trigonal BeBON (space group P3m1) by PBE => shear modulus 235 GPa, Young's modulus 551 GPa
LiVO3 (space group P21/m) by r²SCAN+rVV10 => shear modulus 37 GPa, Young's modulus 92.3 GPa
orthorhombic Al₂GaBO₆ (space group Pmn2₁) by r2SCAN => shear modulus 95 GPa, Young's modulus 243 GPa
tetragonal K₃BP₂ (space group I4/mmm) by r²SCAN+rVV10 => shear modulus 8.4 GPa, Young's modulus 22.6 GPa
tetragonal TiLiF₅ (space group P4/n) by r²SCAN+rVV10 => shear modulus 18.8 GPa, Young's modulus 46.8 GPa
tetragonal ordered Mg₀.₂₅Zn₀.₇₅Ir (space group P4/mmm) by r2SCAN => shear modulus 85 GPa, Young's modulus 225 GPa
Li2CdGe (space group F-43m) by r2SCAN => shear modulus 34 GPa, Young's modulus 82 GPa
monoclinic OsSnS (space group P2₁/c) by r²SCAN+rVV10 => shear modulus 90 GPa, Young's modulus 222 GPa
tetragonal GaNb₇Ti₂ (space group P4/mmm) by PBE => shear modulus 25 GPa, Young's modulus 72 GPa
tetragonal Mo₂W₃La₂N₉ (space group P4/mmm) by r2SCAN => shear modulus 147 GPa, Young's modulus 373 GPa
NiSb2O4 (space group P42/mbc) by r²SCAN+U => shear modulus 22 GPa, Young's modulus 59 GPa
hexagonal YLiBr₂ (space group P6₃/mmc) by r2SCAN => shear modulus 29 GPa, Young's modulus 70 GPa
tetragonal ordered Sr₀.₅Ca₀.₅Rh₂Ge₂ (space group P4/mmm), no spin by r2SCAN => shear modulus 61 GPa, Young's modulus 152 GPa
cubic TiTl₂F₆ (space group Fm3̄m) by r²SCAN+rVV10 => shear modulus 7 GPa, Young's modulus 19 GPa
TiVO4 (space group Pmn21) by r2SCAN => shear modulus 101 GPa, Young's modulus 263 GPa
hexagonal Zn₂AuLa₂Si (space group P6̄m2) by r2SCAN => shear modulus 26 GPa, Young's modulus 71 GPa
hexagonal Ta₄GeAs₃ (space group P6̄m2) by r2SCAN => shear modulus 89 GPa, Young's modulus 228 GPa
AuCu3-type Pd₃La by r2SCAN => shear modulus 47 GPa, Young's modulus 124 GPa
orthorhombic OsSc₃C₄ (space group Immm) by r2SCAN => shear modulus 127 GPa, Young's modulus 316 GPa
hexagonal MoNbN₂ (space group P6₃/mmc) by PBE => shear modulus 228 GPa, Young's modulus 557 GPa
ScAg2 (space group I4/mmm) by r2SCAN => shear modulus 40 GPa, Young's modulus 106 GPa
Ni2CuZn (space group I4/mmm) by r²SCAN+rVV10 => shear modulus 65 GPa, Young's modulus 175 GPa
tetragonal Al₄CO₄ (space group I4̄) by r2SCAN => shear modulus 68.6 GPa, Young's modulus 176 GPa
inverse Heusler GaNiMn₂ (space group F4̄3m) by r2SCAN => shear modulus 35 GPa, Young's modulus 95 GPa
CrNi6Si (space group P4/mmm), no spin by r2SCAN => shear modulus 93 GPa, Young's modulus 247 GPa
tetragonal Be₂Ni₄KAs₂ (space group P4/mmm) by r2SCAN => shear modulus 44 GPa, Young's modulus 110 GPa
rhombohedral Al₃CuO₆ (space group R3) by PBE => shear modulus 125 GPa, Young's modulus 314 GPa
FeTiN2 (space group I41/amd) by r2SCAN => shear modulus 148 GPa, Young's modulus 371 GPa
rhombohedral Au₃Ag₂Y₄Lu (space group R3̄m) by r2SCAN => shear modulus 31 GPa, Young's modulus 83 GPa
LiBO2 (space group Pna21) by r2SCAN => shear modulus 123.4 GPa, Young's modulus 298 GPa
rhombohedral Mn₃Ni₆Se₄S₄ (space group R3m), no spin by PBE => shear modulus 54 GPa, Young's modulus 140 GPa
ellisite (Tl₃AsS₃) by r2SCAN => shear modulus 7 GPa, Young's modulus 19 GPa